DFT results

Within DFT-PBEsol, Mg2PN3 [Cmc21] (biaxially strained by +2% in the (100) plane) is found to have a static dielectric constant of 10.0. Within hybrid DFT (HSE06), NiHf [P21/m] is found to have a calculated band gap of 0.00 eV. InGaAl2P4 [Amm2] was studied in DFT-PBEsol (remark: without LO-TO splitting), where its highest zone-center phonon frequency equals 433 cm-1. SrCuIn [C2/m] was studied in hybrid DFT (HSE06), where its calculated band gap equals 0.00 eV. Within DFT (r2SCAN), Sc4Co [P-1] is found to have a volume of 20.9 Å³/atom. Ta2Nb3Mn [R-3m] was studied in DFT-PBEsol, where its formation energy equals 0.04 eV/atom. Mg2Hg2STe3 [Pmm2] was studied in r²SCAN+D4+SOC, where its volume equals 31.2 Å³/atom. Within DFT-PBEsol, Rb2SrPb2Se4 [C2/m] is found to have a hole mass (harmonic mean over directions) of 0.944 m_e, a shear modulus (Hill average) of 9.22 GPa, a Young's modulus (Hill average) of 23.87 GPa, a highest zone-centre vibration of the computed cell of 176.6 cm⁻¹, a Poisson's ratio (Hill average) of 0.295 and a longitudinal speed of sound in a polycrystal of 2.414 km/s. Ba3SrHf4O12 [Amm2] (+2.4% biaxial strain in the (001) plane) was studied in vdW-DF3-opt1, where its calculated band gap equals 3.59 eV. Ti2FeH2 [I4/mmm] was studied in DFT (r2SCAN), where its density of states within about 0.2 eV of the Fermi level equals 0.231 states/eV per atom. BiTeS [C2/m] (+3.6% uniaxial strain along [010]) was studied in rev-vdW-DF2, where its energy relative to the unstrained cell equals 4.752 meV/atom and its uniaxial stress, positive in tension equals 1.427 GPa. AlVO4 [P2/c] was studied in DFT (r2SCAN), where its volume equals 9.1 Å³/atom. Within DFT (r2SCAN), InGa3P2As2 [R3m] (+1.12% shear, axes [0001] and [1-100]) is found to have an energy relative to the unstrained cell of 0.353 meV/atom and a shear stress of 0.443 GPa. SrBaCu2As2 [P-3m1] was studied in DFT-PBEsol, where its formation energy equals -0.79 eV/atom. Within DFT (LDA), CuAu-ordered CuGaS2 is found to have an elastic constant C13 of 80.32 GPa, an elastic constant C33 of 131.1 GPa, an elastic constant C44 of 55.81 GPa, a Poisson's ratio (Hill average) of 0.318, a longitudinal speed of sound in a polycrystal of 5.705 km/s and a transverse speed of sound in a polycrystal of 2.946 km/s. Within hybrid DFT (HSE06), IrAl4 [R-3m] is found to have a volume of 15.3 Å³/atom.